Relaxed structures from a DFT study of the gas-phase protolysis Zn(C2H5)2 + (CH3)3CNH2 → Zn((CH3)3CNH)(C2H5) + C2H6

They can include metastable forms and fragments. Learned potentials proposed many of the starting structures.

A free molecule (6 C, 15 H, 1 N and 1 Zn atoms, singlet), relaxed in ωB97X-D3(BJ):
23
pbc="F F F"
Zn -0.629 1.236 -0.823
C -2.364 1.493 -1.654
H -2.216 1.785 -2.708
H -2.864 2.354 -1.175
C -3.272 0.254 -1.578
H -3.471 -0.047 -0.536
H -4.253 0.429 -2.055
H -2.821 -0.618 -2.081
C 0.19 -1.256 0.569
H -0.736 -0.833 0.999
H 0.007 -1.508 -0.49
H 0.403 -2.194 1.104
C 1.348 -0.259 0.694
C 2.624 -0.883 0.102
H 2.467 -1.139 -0.957
H 2.924 -1.794 0.646
H 3.46 -0.166 0.156
C 1.581 0.069 2.179
H 0.669 0.5 2.621
H 1.863 -0.828 2.757
H 2.391 0.809 2.285
N 0.987 0.948 -0.046
H 1.713 1.648 -0.01

The reactants' complex (8 C, 21 H, 1 N and 1 Zn atoms, singlet), relaxed in ωB97X-D3(BJ):
31
pbc="F F F"
Zn -0.749 0.86 -1.222
C -2.522 1.37 -0.477
H -2.929 2.189 -1.097
H -3.224 0.529 -0.631
C -2.56 1.794 0.999
H -1.868 2.629 1.211
H -3.561 2.127 1.33
H -2.279 0.967 1.676
C 0.553 0.627 -2.705
H 0.632 -0.444 -2.972
H 0.147 1.111 -3.612
C 1.955 1.186 -2.42
H 2.653 1.064 -3.269
H 2.431 0.69 -1.556
H 1.928 2.266 -2.188
C -0.808 -1.738 0.738
H -1.089 -1.667 -0.325
H -1.598 -1.254 1.331
H -0.778 -2.805 1.009
C 0.554 -1.084 0.99
C 1.61 -1.683 0.059
H 1.339 -1.521 -0.994
H 2.597 -1.226 0.235
H 1.704 -2.765 0.235
C 0.969 -1.268 2.456
H 0.214 -0.837 3.134
H 1.933 -0.773 2.655
H 1.077 -2.335 2.705
N 0.429 0.363 0.665
H -0.107 0.833 1.389
H 1.349 0.794 0.65
